DFT results

monoclinic NbWSi<sub>4</sub> (space group No. 12)
functional: DFT (PBEsol)
density of states within about 0.2 eV of the Fermi level: 0.260 states/eV per atom

tetragonal WMo<sub>2</sub>(001) surface (space group No. 139), film thickness 4.7 Å
functional: DFT (PBEsol)
density of states within about 0.2 eV of the Fermi level: 2.039 states/eV per atom